First-principles data

| formula | case | method | length of the O-Si bond anchoring it to the surface prior to recoil [Å] | O-H bond length within the group before the kick [Å] | Q_Bader(group) before recoil [e] | q(O) of the kicked atom (Bader partitioning, before recoil) [e] |
|---|---|---|---|---|---|---|
| Si0.5Ge0.5(100)-(2×1), with one H on each dimer atom, then modified (added O: 19.6 per nm²) | recoil ejection of OH from the surface, kick along the outward normal to the group OH as a whole, which has 1 O-Si bond to the surface and whose O lies 1.43 Å below the highest atom, 1.22 nm² cell at 0 K | DFT (r2SCAN) | 1.63 | 0.96 | -0.80 | -1.45 |